- Sn₃Si₃C₄Ge₂ in #8, neutral Ge_Sn center (next to 4 C), 36-site supercell, all Δμ = 0 relative to the elemental phases: PBEsol E_f 0.59 eV
- Sr3MnN3 in Cmcm, neutral N vacancy (site 2 of 2), 28-atom cell, from the pure elements: HSE06 (remark: doubtful: it includes the strain energy of another functional's geometry) E_f 2.01 eV
- CoCN2 in P63/mmc, neutral H interstitial, 32-atom cell, from the pure elements: r²SCAN+rVV10 (remark: doubtful: it includes the strain energy of another functional's geometry) E_f -0.93 eV
- Sr₃Au₂Sn₂ in #12, neutral Au_Sn center, 28-site supercell, all Δμ = 0 relative to the elemental phases: rev-vdW-DF2 (remark: doubtful: it includes the strain energy of another functional's geometry) E_f 0.02 eV